Calculated properties

In experiments on CuGaSe2 (I-42d), the bulk modulus is 71 GPa (chalcopyrite). At the r2SCAN+rVV10 level, chalcopyrite CuGaSe2 [I-42d] shows a bulk modulus of 73 GPa.